DFT results

BaSrMgBi2 [Cmc21] was studied in r2SCAN and r2SCAN+rVV10, where its frequency of the highest polar LO mode equals 239 cm⁻¹.

CoFeGe2O6 [C2/c] (at 300 K) was studied in r2SCAN+U, where its phonon thermal conductivity along the a axis equals 6.8 W m-1 K-1, its κ_L along b equals 6.6 W m-1 K-1 and its κ_L along c equals 10 W m-1 K-1.

BaGa2Te4 [Cccm] was studied in r2SCAN+rVV10 (remark: without LO-TO splitting), where its top zone-centre optical mode equals 237 cm⁻¹.

Within r2SCAN+U, CaFeF4 [C2/c] (at 300 K) is found to have a phonon thermal conductivity along the a axis of 3.2 W m-1 K-1, a κ_L along b of 2.4 W m-1 K-1 and a κ_L along c of 3.0 W m-1 K-1.

Within r2SCAN, AlSnO(BO₃) [Pnma] is found to have an ε_inf of 4.05, an ionic part of the relative permittivity of 7.70, a refraction index of 2.01, a birefringence magnitude of 0.172, a reflectance R (hν < E_g) of 0.113 and an α_el of 9.58 Å³ per formula unit.

Within r2SCAN, LaMoO₄Br [Pc] (remark: signs depend on the cell's orientation) is found to have a piezoelectric coefficient d31 of -6.2 pC/N, a piezoelectric coefficient d32 of -10.5 pC/N, a piezoelectric coefficient d33 of 19.3 pC/N and a piezoelectric coefficient d35 of -0.2 pC/N.

Within r2SCAN+rVV10, Sr2As [I4/mmm] (remark: may be too low, without LO-TO splitting) is found to have an ω_max of 174 cm⁻¹.

CuScS₂ [Pnma] was studied in r2SCAN, where its one-dimensional r.m.s. amplitude of vibration of copper atoms at 0 K equals 0.053 Å, its one-dimensional r.m.s. amplitude of vibration of scandium atoms at 0 K equals 0.048 Å and its one-dimensional r.m.s. amplitude of vibration of sulfur atoms at 0 K equals 0.050 Å.

Within r2SCAN+U and HSE06, V₂MoSiO₆ [P1] (remark: signs depend on the cell's orientation) is found to have a piezoelectric modulus e11 of -0.15 C/m2, a piezoelectric modulus e12 of 0.18 C/m2, a piezoelectric modulus e13 of 0.05 C/m2, a piezoelectric modulus e14 of -0.13 C/m2, a piezoelectric modulus e15 of 0.54 C/m2 and a piezoelectric modulus e16 of -0.41 C/m2.

Within r2SCAN with spin–orbit coupling, mobile holes (h⁺) in CuAlGeTe₄ [I4̄] (remark: The undoped crystal's own electrons and holes change the coefficient by 10 μV/K or more up to 10¹⁸ per cm³ at 300 K, up to 10¹⁹ at 600 K and up to 10²⁰ at 900 K, and the second set's often at heavier doping and lower temperature too. Those values hang on the gap, and on giving electrons and holes the same relaxation time. r2SCAN usually makes a gap too narrow. HSE06 gives these bands a gap of 0.56 eV) is found to have a highest power factor normalised by the relaxation time at 300 K of 7.4 ×10¹⁰ W/(m K² s), a highest power factor normalised by the relaxation time at 600 K of 25 ×10¹⁰ W/(m K² s) and a highest power factor normalised by the relaxation time at 900 K of 44 ×10¹⁰ W/(m K² s).

Within r2SCAN with spin–orbit coupling, conduction electrons in Ni₂W(CN)₈ [I4/mcm] (remark: The undoped crystal's own electrons and holes change the coefficient by 10 μV/K or more up to 10¹⁸ per cm³ at 900 K, and the second set's often at heavier doping and lower temperature too. Those values hang on the gap, and on giving electrons and holes the same relaxation time. r2SCAN usually makes a gap too narrow) is found to have a Seebeck coefficient (1e+18 cm⁻³ doping, 600 K) of -688 μV K⁻¹, a Seebeck coefficient (1e+19 cm⁻³ doping, 600 K) of -490 μV K⁻¹, a Seebeck coefficient (1e+20 cm⁻³ doping, 600 K) of -293 μV K⁻¹ and a Seebeck coefficient (1e+21 cm⁻³ doping, 600 K) of -109 μV K⁻¹.

Within r2SCAN, Ca2ZrSnO6 [R3] (at 300 K) is found to have a phonon frequency below which 50% of the heat is carried for a grain size of 100 nm of 98 cm⁻¹ and a phonon frequency below which 90% of the heat is carried for a grain size of 100 nm of 264 cm⁻¹.